optB88-vdW//rev-vdW-DF2 gives the surface reaction SiH(ads) → H(ads) + Si(ads) on Si-terminated t-WSi2(112), t = tetragonal (remark: the same calculation in rev-vdW-DF2 missed its lab check) a barrier height from the adsorbed reactant to the transition state of 0.35 eV.
rev-vdW-DF2 predicts that CNH2* → CNH* + H* on Al/Sc-terminated Al3Sc(111) (remark: this method missed its lab check) has a barrier height from the adsorbed reactant to the transition state of 1.14 eV.